Simulation summary

When the (1 1 0) face of TiMnCa2Sr2Ge2O12 (P1, #1) is calculated with r2SCAN, the specific surface energy is 1.3 J/m².

We ran r2SCAN on In2Zn3O4 (P-3m1, #164) (no spin) and found that its computed bandgap energy is 0.0 eV.

When Mo4AlN5 (I-4, #82) is calculated with r2SCAN, the net magnetic moment μ is 0.0 Bohr magnetons per atom.

We ran HSE06 on Mg2AsN3 (Cmc21, #36) and found that its computed bandgap energy is 4.2 eV.